According to HSE06 ΔSCF on r²SCAN+rVV10 geometries, a surface Hf atom (bonded to 6 O, and to Br of the adsorbate; 1.3 Å below the adsorbate-free surface's top heavy atom) beside reacted HBr (split into Br (on Hf) and H (on O)) on clean (-111) face of HfO2 in the monoclinic phase (adsorption density 0.76 nm⁻²) (remark: its lab check passed, but had no case like this; other products may be lower; less sure for a transition metal in a compound) has a core-level Hf 4f7/2 binding-energy shift (relative to the substrate's own line) of 0.09 eV.